DFT results

With GGA-PBEsol, we obtain for BAl$_3$P$_2$As$_2$ (space group Pmm2) a hole effective mass (harmonic mean over directions) of 0.285 m0.
Calculations on anatase-type SnO$_2$ (-1.5% isotropic strain within the (100) plane) with r2SCAN meta-GGA (remark: doubtful) yield a hole effective mass (harmonic mean over directions) of 3.087 m0.
With r2SCAN meta-GGA, we obtain for NaCl-type SrO a hole effective mass (harmonic mean over directions) of 0.887 m0 and a melting point of 2664 K. As measured, it has a melting point of 2532 °C, or 2805 K (cubic).
With rSCAN, we obtain for Mg3ZnO4 (space group Imm2) (+1% uniaxial strain along [100]) a hole effective mass (harmonic mean over directions) of 2.003 m0.
With GGA-PBEsol, we obtain for 4H-SiC (space group P6$_3$mc) (-0.8% isotropic strain within the (11$\bar{2}$0) plane) a hole effective mass (harmonic mean over directions) of 0.633 m0, a strain energy of 2.667 meV/atom and a mean in-plane stress (negative in compression) of -4.468 GPa. Measurements on unstrained SiC (4H, P63mc) find a hole mass of 1 m_e (density-of-states).
Calculations on AlB$_3$N$_4$ (space group Amm2) (under 1.5 GPa) with DFT-LDA (remark: doubtful) yield a hole effective mass (harmonic mean over directions) of 1.319 m0.
With GFN1-xTB (tight binding), we obtain for W$_2$Se$_3$S (space group Cm) (+1.5% isotropic strain within the (100) plane) a hole effective mass (harmonic mean over directions) of 0.619 m0, a strain energy of 5.262 meV/atom and a mean in-plane stress (negative in compression) of 3.006 GPa.
With GGA-PBEsol, we obtain for TaIrO$_4$ (space group P2$_1$/c) (under 20 GPa) (remark: doubtful: the gap is so narrow that the bands may be inverted) a hole effective mass (harmonic mean over directions) of 0.936 m0.
Calculations on anhydrite (CaSO$_4$) (+1% isotropic strain within the (100) plane) with revPBE (remark: doubtful) yield a hole effective mass (harmonic mean over directions) of 3.643 m0.
With GGA-PBE, we obtain for Ba2ZrSnO6 (space group P4/mmm) (-2% uniaxial strain along [001]) a hole effective mass (harmonic mean over directions) of 1.134 m0.
With MS2, we obtain for Ag$_2$AlGaTe$_4$ (space group I$\bar{4}$) a hole effective mass (harmonic mean over directions) of 0.228 m0.
With r2SCAN meta-GGA, we obtain for Mg2CdZnO4 (space group Pm) (remark: doubtful) a hole effective mass (harmonic mean over directions) of 0.994 m0.
Calculations on SnSi7C8 (space group Pm) (-0.75% biaxial strain in the (001) plane) with GFN1-xTB (tight binding) yield a hole effective mass (harmonic mean over directions) of 1.153 m0, a strain energy of 1.928 meV/atom and a mean in-plane stress (negative in compression) of -3.635 GPa.
With optB88-vdW, we obtain for W$_2$Se$_3$Te (space group P3m1) (under uniaxial strain of -1% in the [11$\bar{2}$0] direction) a hole effective mass (harmonic mean over directions) of 1.022 m0, a strain energy of 1.153 meV/atom and an applied uniaxial stress (σ > 0 for tension) of -1.636 GPa.
Calculations on Sr$_2$BiTaO$_6$ (space group Pmm2) (at the lattice parameters of Ca$_2$BiTaO$_6$) with r²SCAN+rVV10 (remark: doubtful) yield a hole effective mass (harmonic mean over directions) of 1.131 m0.
Calculations on CaCO$_3$ (space group Pnma) ([001] axis strained by +2%, remaining dimensions unchanged) with GGA-PBE (remark: doubtful) yield a hole effective mass (harmonic mean over directions) of 2.886 m0.
With GGA-PBE, we obtain for GaAlO$_3$ (space group R3c) a hole effective mass (harmonic mean over directions) of 1.512 m0.
Calculations on KLi$_6$BiO$_6$ (space group R$\bar{3}$m) ([1$\bar{1}$00] axis strained by +1.5%, remaining dimensions unchanged) with GGA-PBE (remark: doubtful) yield a hole effective mass (harmonic mean over directions) of 1.762 m0.
With rVV10, we obtain for Ge2Ga2O5 (space group P-3m1) a hole effective mass (harmonic mean over directions) of 0.966 m0.
With GGA-PBE, we obtain for Ta$_2$O$_5$ (space group Cm) a hole effective mass (harmonic mean over directions) of 2.289 m0.
With GGA-PBEsol, we obtain for antifluorite Li$_2$S a hole effective mass (harmonic mean over directions) of 0.708 m0.
With r2SCAN meta-GGA, we obtain for MgCd$_2$ZnO$_4$ (space group P3m1) a hole effective mass (harmonic mean over directions) of 0.545 m0.
Calculations on high quartz (SiO$_2$) (+1.6% biaxial strain parallel to (10$\bar{1}$0), zero out-of-plane strain) with GGA-PBE (remark: doubtful) yield a hole effective mass (harmonic mean over directions) of 2.788 m0 and a strain energy of 6.371 meV/atom.
Calculations on GeSi$_3$O$_8$ (space group C2/m) (+1% biaxial strain parallel to (100), zero out-of-plane strain) with revPBE+D3(BJ) yield a hole effective mass (harmonic mean over directions) of 1.269 m0.
Calculations on BaHf$_{2}$O$_{6}$Sr (space group Amm2) with GGA-PBEsol yield a hole effective mass (harmonic mean over directions) of 0.870 m0.
Calculations on Na$_2$La$_2$Sn$_3$O$_{10}$ (space group I4/mmm) with r2SCAN meta-GGA (remark: doubtful) yield a hole effective mass (harmonic mean over directions) of 2.934 m0.
Calculations on InAl$_2$N$_3$ (space group Cc) (-1.5% isotropic strain within the (010) plane) with LAK yield a hole effective mass (harmonic mean over directions) of 0.927 m0.
With r²SCAN+D3(BJ), we obtain for W2Mo2S3Se5 (space group Cm) (+1% biaxial strain in the (100) plane) a hole effective mass (harmonic mean over directions) of 0.772 m0, a strain energy of 2.916 meV/atom and a mean in-plane stress (negative in compression) of 2.477 GPa.
With r2SCAN meta-GGA, we obtain for Y$_2$HfZrO$_7$ (space group Cm) (remark: doubtful) a hole effective mass (harmonic mean over directions) of 2.173 m0.
Calculations on LiBiO$_3$ (space group R$\bar{3}$c) with GGA-PBE (remark: doubtful) yield a hole effective mass (harmonic mean over directions) of 3.099 m0.
With DFT-LDA, we obtain for Mg$_2$AsI (space group R3m) (remark: doubtful) a hole effective mass (harmonic mean over directions) of 0.275 m0.
Calculations on GaAlAs$_2$ (space group P3m1) (at the lattice parameters of GaAlP$_2$) with GGA-PBEsol yield a hole effective mass (harmonic mean over directions) of 0.217 m0.